Simulation summary

Task: estimate the r2SCAN meta-GGA result for an O atom (bonded to 1 In and 2 Zn; 3.92 Å from the defect) at interstitial H (charge -1; as a hydroxyl; nearest metals Zn at 2.3 Å, In at 2.6 Å, In at 2.7 Å, In at 2.8 Å and Ga at 2.9 Å) in underdense amorphous InGaZnO₄ of density 4.75 g/cm³ (remark: not checked against measurements; a learned potential made the glass; metals trap two of the electrons, and in HSE06 such forms are almost never as stable as charge +1; includes a lasting rearrangement of the glass; without the cell's charged background, about 0.2 eV higher per unit of positive charge; with the core hole its sign may differ).
Answer: O 1s binding energy shift in the initial-state approximation, relative to the O mean in the pristine film 0.08 eV and initial-state oxygen 1s core-electron binding energy minus that of the same atom without the defect -0.04 eV

Q: What does binary-encounter-Bethe (BEB) theory on Hartree-Fock orbitals with an ωB97M-V threshold give for gaseous Ir(NH2) (name: amidoiridium) (remark: not checked against measurements; its ionization threshold is unsure; Hartree-Fock's electronic state may differ from DFT's)?
A: The total electron-impact ionization cross section Q_ion(70 eV) is 9.20 Å², the total electron-impact ionization cross section Q_ion(100 eV) is 8.91 Å², the total electron-impact ionization cross section Q_ion(200 eV) is 7.12 Å², the total electron-impact ionization cross section Q_ion(500 eV) is 4.23 Å² and the total electron-impact ionization cross section Q_ion(1000 eV) is 2.58 Å².

Task: estimate the transition-state theory on HSE06-D3(BJ)//r2SCAN+rVV10 result for the reaction N-H* + MoO2(acac)2 → N-MoO2(acac)* + Hacac (MoO2(acac)2 = bis(acetylacetonato)dioxomolybdenum) on a-Si₃N₄ surface bearing 4.3 NH₂ groups and 4.3 NH groups per nm² (surface cell area 2.33 nm², p = 10 Pa) (remark: r2SCAN+rVV10 missed its lab check on sticking probabilities; a lower path may exist; its edge-sharing tetrahedra may be unusually reactive; one patch of a glass that a learned potential made; the slab has a lower form).
Answer: log₁₀ of the net reaction rate per surface site (s⁻¹) at 150 °C, side reactions ignored 4.1, log₁₀ of the net reaction rate per surface site (s⁻¹) at 250 °C, side reactions ignored 3.7, log₁₀ of the net reaction rate per surface site (s⁻¹) at 350 °C, side reactions ignored 2.8 and log₁₀ of the net reaction rate per surface site (s⁻¹) at 450 °C, side reactions ignored 2.0

Q: What does transition-state theory on rev-vdW-DF2//r2SCAN+rVV10 give for MoO2Br2 adsorbed on a full inhibitor layer of bis(dimethylamino)dimethylsilane (bound by SiMe2(NMe2)2 + H* → SiC4H12N* + C2H7N; 2.1 per nm²) on amorphous SiO₂ surface bearing 4.1 OH groups per nm² (1.45 nm² supercell) (remark: not checked against measurements; one patch of a glass that a learned potential made; the slab has a lower form; with estimated vibrations)?
A: The Arrhenius activation energy for molecular desorption (400 °C) is 0.69 eV, the log10(k_des/s⁻¹) for molecular desorption at 250 °C is 11.5 and the log10(k_des/s⁻¹) for molecular desorption at 400 °C is 13.0.

Task: estimate the r2SCAN meta-GGA result for O solute occupying an interstitial site at a Σ75 (3 4̄ 0)/(2 1̄1 10) asymmetric boundary in bcc Mo, θ = 52.2° (number 42 of 142 candidate sites, most stable first, ranked by a machine-learned force field, solute areal density 0.67 nm⁻²).
Answer: shortest O–Mo interatomic distance 2.05 Å, Q_Bader of solute O -1.27 e and oxygen solute atomic volume from Voronoi tessellation 10.9 Å^3

Q: What does B2GP-PLYP-D3(BJ)//ωB97X-D3(BJ) give for the electron-attachment-induced fragmentation of vapor-phase NbOBr₃ into NbBr₃⁻ and neutral O (remark: not checked against measurements)?
A: The minimum energy thermochemically required for the reaction at 0 K is 5.58 eV.

Q: What does rev-vdW-DF2 give for Ru(C2H5)Cp adsorbed on Ru(10-11)?
A: The net adsorbate charge (Bader partitioning of the electron density) is -0.51 e, the adsorbate-induced work function change, one adsorbate per 0.93 nm² is -1.19 eV and the harmonic ν_max of the adsorbate is 3084 1/cm.

Task: estimate the PBEsol on HSE06 geometries result for the C-vacancy pair (C_Si–V_Si) in 4H-SiC (4H polytype, charge -1, spin 3/2, on the hexagonal site of Si and the quasi-cubic site of Si, about Cs symmetry, nucleus: C with 4 C at 1.57 to 1.69 Å, part of the defect, 1.57 Å from the atom with the most spin).
Answer: carbon-13 contact hyperfine coupling -7.36 MHz, dipolar ¹³C hyperfine coupling constant T (A∥ = a_iso + 2T) 0.32 MHz and integrated spin magnetization in the atom's Voronoi volume -0.001 electrons